r2SCAN+rVV10 predicts that a complex of added H and an O dangling bond (two Al nearest neighbors) in the vicinity of the a-Al$_{2}$O$_{3}$/single-layer MoS$_{2}$ interface (1.3 Å deep in a-Al$_{2}$O$_{3}$, measured from interface 1) (remark: one site in one model; the defect moves or rebonds away from this site; a lower structure may be missing; not checked against measurements) has a binding energy (positive if bound) relative to interstitial H 6.5 Å into the amorphous Al2O3 (Fermi level at mid-gap of monolayer MoS2) of 1.25 eV and a binding energy (positive if bound) relative to interstitial H 6.5 Å into the amorphous Al2O3 (Fermi level at the CBM of monolayer MoS2) of 1.25 eV.